We ran r²SCAN on the nitrogen-on-oxygen substitutional defect in InGaZnO4 (amorphous) (at an O position whose bonds measured 1.85 and 1.86 Å to Ga and 2.11 Å to Zn before the defect was introduced) (remark: a learned potential made the glass; not checked against measurements, and a related check on crystals missed; a single hole may be bound too weakly; one site in one model; includes a lasting rearrangement of the glass) and found that its donor ionization energy (+/0) is 0.69 eV and its (+/0) charge transition level above the VBM is 0.57 eV.